Formula	Symmetry	Case	Functional	Remark	Result
bare (10-10) facet of hexagonal wurtzite ZnO	-	F atom (bonded to Mo; F-Mo 1.85 Å) of intact adsorbed MoF6, θ = 0.75 nm⁻²	PBEsol ΔSCF on r²SCAN+rVV10 geometries	its lab check passed, but had no case like this; at best metastable, as a reacted form is lower; a bond of the surface opens; less sure, as electrons probably drifted into a level that the hole pulls down	core-level F 1s binding energy (from the vacuum level of the adsorbate-free surface, calibrated to one measured line) 689.47 eV
HfO2	Pca21	Sc atom occupying a Hf lattice site adjacent to a Ta atom occupying a Hf lattice site, most favourable atomic arrangement for each defect charge	DD-r²SCAN	not checked against measurements	relaxation volume (charge +1, Fermi level at the valence band top) -2.5 Å³; relaxation volume (charge +1, Fermi level at the conduction band bottom) -0.7 Å³
gaseous RhOI2	-	name: diiodooxorhodium	G0W0@ωB97X-D3(BJ)//ωB97X-D3(BJ)	not checked against measurements	binding energy of occupied level 13 (counted from the highest, with levels of like energy grouped) 12.7 eV; binding energy of occupied level 14 (counted from the highest, with levels of like energy grouped) 13.9 eV; binding energy of occupied level 15 (counted from the highest, with levels of like energy grouped) 14.9 eV; binding energy of occupied level 16 (counted from the highest, with levels of like energy grouped) 15.3 eV; binding energy of occupied level 17 (counted from the highest, with levels of like energy grouped) 15.6 eV; binding energy of occupied level 18 (counted from the highest, with levels of like energy grouped) 15.9 eV
aqueous cleavage of the Ge-Ge bond of GeH2-Ge on an edge of a ten-atom cage cut from germanium and capped with H, as on a (100) face (a cluster model of germanium) by OH⁻	-	3 additional explicit water molecules, 1 M etchant, direct pathway without adduct formation	PBE0-D3(BJ)/SMD//B3LYP-D4	this method missed its lab check; the change with temperature is unreliable; ωB97M-V's barriers for Ge and SiGe are far above those from measured etch rates	log10 of the Eyring rate per bond in s⁻¹ (80 °C, 1 mol/L of etchant) -5.6
one H trapped in an O vacancy in amorphous SnO2	-	H attached to Sn at a distance of 1.70 Å, q = -1, no O closer to H than the one at 2.57 Å	r2SCAN meta-GGA	a learned potential made the glass; this method's wavenumbers just missed their lab check	highest harmonic wavenumber of H 1984 cm-1; Bader charge of H -0.32 e
Ni3Si	Pm-3m	Sc on Ni's site, rich limits set by the pure elements or spontaneous vacancies, ignoring other compounds	optB86b-vdW on r²SCAN geometries	not checked against measurements	solution energy (Ni-rich, Sc from bulk Sc) 0.24 eV; solution energy (Si-rich, Sc from bulk Sc) -0.36 eV
V2N	P-31m	vacancy-mediated migration of Mg, substituting for V, as a complex with a vacant V site	PBEsol on r²SCAN geometries	not checked against measurements; activation energies built on it missed their lab check	migration barrier (within the (001) plane) 2.86 eV; upper bound on the migration barrier (in all three dimensions) 2.86 eV; top of the highest hop in which the guest moves (above the lowest guest-vacancy pair) 1.46 eV
amorphous InGaZnO_x (In/Ga/Zn molar ratio 4/1/1)	-	In atom (bonded to 6 O; 3.60 Å from the defect) at an O vacancy (charge +2; the missing O was bonded to 3 In and 1 Ga; nearest metals Ga at 2.3 Å, In at 2.6 Å, In at 2.6 Å, In at 2.6 Å and Zn at 2.7 Å)	LAK on r²SCAN geometries	such values missed their lab check, which had only other elements; a learned potential made the glass; the sign means little, as η is near 1	quadrupole coupling C_Q of ¹¹⁵In 251 MHz
TaBr* → Ta* + Br* on Al-terminated Al3Ta(110) with 6.5 Al/nm² preadsorbed	-	surface cell area 1.4 nm²	optB88-vdW//rev-vdW-DF2	the same calculation in rev-vdW-DF2 missed its lab check on clean surfaces' barriers; the barrier may be too high, as the path starts above the reactants' lowest state; the surface itself rearranges	activation barrier from the adsorbed reactant 0.98 eV; energy of the transition state less that on the clean surface, both relative to the gas -0.41 eV
an O vacancy with added F near the interface of amorphous Hf0.5Zr0.5O2 on amorphous SiO2	-	0.3 Å into the amorphous Hf0.5Zr0.5O2 from interface 1	r2SCAN meta-GGA	one site in one model; includes a wider rearrangement of the stack; its depth differs with its charge; the same calculation in HSE06 missed its lab check	transition level above valence band of amorphous Hf0.5Zr0.5O2 (+1/-1) 3.20 eV
amorphous indium-zinc oxide (2:1 In:Zn)	-	In atom (bonded to 5 O at 2.05 to 2.23 Å), defect-free, melt-quenched sample 3	r²SCAN with semicore states	such values missed their lab check, which had only other elements; a learned potential made the glass	quadrupole coupling C_Q of ¹¹⁵In -246 MHz
hydroxylated α-Al2O3(1-102), with 4.1 terminal OH and 4.1 bridging OH per nm²	-	band of the bend of OH bonded to three Al (the lower in wavenumber of 2 such; 3 modes per cell) at the reacting site before the step O-H* + SiMe3(NMe2) → O-SiMe3* + HNMe2, 1.2 nm² cell	r²SCAN+rVV10	such values missed their lab check in r2SCAN+rVV10	harmonic wavenumber of the band's lowest mode 1106 cm-1; harmonic wavenumber of the band's highest mode 1110 cm-1
RuTi	Pm-3m	N_i diffusion, P_NH3 = P_H2 = 1 bar, hypothetical dilute solution with compound formation suppressed	r²SCAN + harmonic transition-state theory	not checked against measurements; beyond the dilute limit, so only a formal value	log10 of the permeability in atoms/(m s) (400 °C) 5.3; log10 of the permeability in atoms/(m s) (800 °C) 12.4
m-ZrO2	-	As atom occupying a Zr lattice site, total magnetic moment 1 μB for q = 0 and 0 μB for q = -1	HSE06 hybrid DFT	one charge is never the lowest (negative U); the host also self-traps holes; such barriers missed their lab check, and real ones can be far lower	classical capture barrier from the configuration-coordinate curves (hole capture at charge -1) 0.29 eV; Marcus capture barrier (hole capture at charge -1) 0.10 eV
Cu	Fm-3m	step along [010] on the (100) surface, single-layer height, without reconstruction	LDA on rescaled PBEsol geometries	not checked against measurements; not resolved from the numerical error	step-step repulsion coefficient A (in an energy per length of A/w² for terraces of width w) 91 meV Å
single Co adatom on single-layer WS2 with its in-plane lattice constant expanded by 3% in both directions	-	-	r²SCAN+rVV10	-	distance to the nearest S atom (at the easiest hop's saddle) 2.05 Å; height above the clean surface's outermost atom (at the easiest hop's saddle) 0.99 Å; Bader charge (at the easiest hop's saddle) 0.53 e; magnitude of its Hirshfeld spin moment (at the easiest hop's saddle) 1.31 μB